Calculated properties

PBEsol ΔSCF on r2SCAN+rVV10 geometries gives a C atom (in C9H24HfN3; bonded to 2 H, N and C; one of 3 alike) of the adsorbed product of the step O-H* + Hf(NEtMe)4 → O-Hf(NEtMe)3* + HNEtMe on chlorinated α-Al2O3(0001), with 5.1 terminal Cl and 5.1 bridging OH per nm² (coverage 0.73 per nm²) (remark: not checked against measurements; the product may have lower forms) a core-level C 1s binding-energy shift (relative to C bonded to 2 H, N and C in gaseous Hf(NEtMe)4) of 1.38 eV.
PBEsol ΔSCF on r2SCAN+rVV10 geometries predicts that a C atom (in C2H5OSb; bonded to 2 H, O and C) of the adsorbed product of the step O-H* + O-Sb(OEt)2* → (O)2Sb(OEt)* + EtOH (earlier: Sb(OEt)3 binds at O-H and loses OEt as EtOH) on OH-terminated amorphous SiO2 (4.1 OH nm⁻²) (surface coverage 0.69 nm⁻²) (remark: not checked against measurements; one small patch, and a learned potential made the glass; the surface is metastable, as it has a lower form; the product may have lower forms; less sure, as electrons probably drifted into a level that the hole pulls down) has a core-level C 1s binding-energy shift (relative to C bonded to 2 H, O and C in gaseous Sb(OEt)3) of -0.04 eV.
r2SCAN ΔSCF on r2SCAN+rVV10 geometries gives a C atom (bonded to 3 H and N) of intact adsorbed MeNH2 on hydroxylated (-111) surface of monoclinic HfO2 with 2.3 terminal and 2.3 bridging OH groups per nm² (surface coverage 0.76 nm⁻²) (remark: not checked against measurements) a core-level C 1s binding-energy shift (relative to C bonded to 3 H and N in gaseous MeNH2) of -0.39 eV, an initial-state part of the C 1s shift (relative to C bonded to 3 H and N in gaseous MeNH2) of 0.96 eV and a final-state (screening) part of the C 1s shift (relative to C bonded to 3 H and N in gaseous MeNH2) of -1.35 eV.
r2SCAN ΔSCF on r2SCAN+rVV10 geometries predicts that a C atom (in C6H17HfN2O; bonded to 3 H and N; one of 2 alike) of the adsorbed product of the step O-Hf(NEtMe)3* + H2O → O-Hf(NEtMe)2(OH)* + HNEtMe (earlier: Hf(NEtMe)4 binds at O-H and loses NEtMe as HNEtMe) on (001)-oriented monoclinic ZrO2 after surface hydroxylation (7.5 × 10¹⁴ OH/cm² in bridging sites) (surface coverage 0.93 nm⁻²) (remark: not checked against measurements; the product may have lower forms) has a core-level C 1s binding-energy shift (relative to C bonded to 3 H and N in gaseous Hf(NEtMe)4, a mean over 4 such atoms) of -0.61 eV, an initial-state part of the C 1s shift (relative to C bonded to 3 H and N in gaseous Hf(NEtMe)4, a mean over 4 such atoms) of 0.09 eV and a final-state (screening) part of the C 1s shift (relative to C bonded to 3 H and N in gaseous Hf(NEtMe)4, a mean over 4 such atoms) of -0.70 eV.
HSE06 ΔSCF on r2SCAN+rVV10 geometries gives a C atom (in C2H7InNO; bonded to 3 H and N; one of 2 alike) of the adsorbed product of the step O-In(NMe2)2* + H2O → O-In(NMe2)(OH)* + HNMe2 (earlier: In(NMe2)3 monomer binds at O-H and loses NMe2 as HNMe2) on hydroxyl-terminated wurtzite ZnO(0001) with bridging OH at a surface density of 5.6 nm⁻² (surface coverage 0.92 nm⁻²) (remark: not checked against measurements; the slab has an unscreened polarization field; the product may have lower forms) a core-level C 1s binding-energy shift (relative to C bonded to 3 H and N in gaseous In(NMe2)3) of -2.09 eV.
HSE06 ΔSCF on r2SCAN+rVV10 geometries gives a C atom (in C5H5Mg; bonded to H, 2 C and Mg; one of 2 alike) of reacted MgCp2 (split into C5H5Mg (on N and Si) and C5H5 (on Si)) on adsorbate-free β-Si3N4(0001) (surface coverage 0.67 nm⁻²) (remark: not checked against measurements; the surface is metastable, as it has a lower form; other products may be lower) a core-level C 1s binding-energy shift (relative to C bonded to H, 2 C and Mg in gaseous MgCp2) of 0.29 eV.